First-principles data

* rhombohedral ordered Hg0.8Zn0.2Se (space group #160): DFT-PBEsol lattice constant a 4.264 Å, lattice constant c 52.49 Å, density 7.612 g/cm³, mean distance to the nearest neighbour 2.589 Å, shortest distance between two atoms 2.439 Å
* 6H-SiC (space group P63mc), Al substituting for Si (site 3 of 3), 1 in 24: DFT-PBE lattice constant a 3.099 Å, lattice constant c 15.25 Å, mean distance from the doped site to its 4 nearest neighbours 1.986 Å, change in volume per atom 0.675 %